Calculated properties

Q: What does r2SCAN give for tetragonal MoTa4C4 (space group I4/m)?
A: The formation energy from the elements is -0.62 eV atom⁻¹.

Task: estimate the r2SCAN+rVV10 result for orthorhombic Cu8GeS6.
Answer: formation energy from the elements -0.25 eV atom⁻¹
Experiment gives it a formation enthalpy of -429 kJ/mol (298 K, EMF).

Task: estimate the r2SCAN result for triclinic FeCd16Si15N32 (space group P1).
Answer: formation energy from the elements -0.66 eV atom⁻¹

Task: estimate the r2SCAN result for hexagonal ZnZr2N (space group P63/mmc).
Answer: formation energy from the elements -1.06 eV atom⁻¹

Q: What does r2SCAN+rVV10 give for monoclinic GeVTe6 (space group C2/m)?
A: The formation energy from the elements is -0.19 eV atom⁻¹.

Task: estimate the r2SCAN+rVV10 result for tetragonal EuOI (space group P4/nmm).
Answer: formation energy from the elements -2.54 eV atom⁻¹

Task: estimate the r2SCAN+rVV10 result for hexagonal Ga2NiHf6 (space group P-62m).
Answer: formation energy from the elements -0.43 eV atom⁻¹

Task: estimate the r2SCAN+rVV10 result for tetragonal Bi3Ba5O (space group I4/mcm).
Answer: formation energy from the elements -1.59 eV atom⁻¹

Q: What does r2SCAN give for orthorhombic Ni4Fe (space group Cmmm)?
A: The formation energy from the elements is -0.10 eV atom⁻¹.

Q: What does r2SCAN give for monoclinic IrTa11Si24 (space group C2)?
A: The formation energy from the elements is -0.42 eV atom⁻¹.

Q: What does r2SCAN+rVV10 give for trigonal Zn4SrTe5 (space group P3m1)?
A: The formation energy from the elements is -0.67 eV atom⁻¹.

Task: estimate the r2SCAN+rVV10 result for Cs2Sn2ICl5 (space group Amm2).
Answer: formation energy from the elements -1.58 eV atom⁻¹

Task: estimate the HSE06+D3 result for rhombohedral CrSe7F48 (space group R-3).
Answer: formation energy from the elements -1.71 eV atom⁻¹

Task: estimate the r2SCAN+rVV10 result for hexagonal Zn3Cu2Ba (space group P6/mmm).
Answer: formation energy from the elements -0.10 eV atom⁻¹

Q: What does r2SCAN give for Ca3Pt2Cu (space group Pnma)?
A: The formation energy from the elements is -0.74 eV atom⁻¹.

Task: estimate the r2SCAN result for MgCu8 (space group I4/mmm).
Answer: formation energy from the elements -0.01 eV atom⁻¹